Calculated properties

Q: What does SevenNet-0 (machine-learned potential) give for Cs2RbNbOF5 (space group I4mm)?
A: The elastic constant C11 is 38.41 GPa, the elastic constant C12 is 28.49 GPa, the elastic constant C13 is 11.81 GPa, the elastic constant C33 is 51.55 GPa and the elastic constant C44 is -4.03 GPa.

Task: estimate the DFT (PBEsol) result for Sn2Bi3InSe8 (space group C2/m).
Answer: formation energy -0.41 eV/atom

Task: estimate the DFT (r2SCAN) result for the (001) surface of Y3Sc2 (space group C2/c) (12.4 Å film).
Answer: mean distance to the nearest neighbour 3.239 Å, distance between the film's outermost nuclei 11.18 Å and shortest distance between two atoms 3.040 Å

Q: What does DFT-LDA give for the (11-20) surface of NiPtBa2 (space group R3m) (thickness t = 4.3 Å) (remark: doubtful: it includes the strain energy of another functional's geometry)?
A: The surface energy is 0.96 J/m2.

Task: estimate the vdW-DF2 result for SmCoSb2 (space group P4/nmm).
Answer: net magnetic moment 1.58 μB/atom

Task: estimate the DFT (PBEsol) result for the (010) surface of MgIrP (space group P21/c) (10.3 Å film).
Answer: work function 4.43 eV

Q: What does optB86b-vdW give for a hafnium substitutional on zirconium (HfZr) (13-fold site) in Zn2AgZr3 (space group P4/mmm) (1-in-12 replacement) (remark: doubtful: it includes the strain energy of another functional's geometry)?
A: The substitution energy is 0.16 eV.

Task: estimate the DFT (PBEsol) result for the (010) surface of Al5Co2Rh2Ru (space group Cm) (thickness t = 4.1 Å).
Answer: work function 4.73 eV